Simulation summary

According to DFT (r2SCAN), TiCuAl [No. 216] has a volume of 16.1 Å³ per atom.
According to DFT (PBEsol), Ti [P6/mmm] (at 12 GPa) has a resistivity times mean free path, ρλ (in the basal plane) of 10.94 10⁻¹⁶ Ω m² and a resistivity times mean free path, ρλ (along c) of 11.93 10⁻¹⁶ Ω m².